Simulation summary

crystal, symmetry, functional, result
orthorhombic TiPt₃Au₂, Cmmm, HISS, calculated band gap 0.0 eV
rhombohedral Fe₂Co₂Ga, R3̄m, PET-OMat-S (machine-learned potential), formation energy per atom -0.1 eV atom⁻¹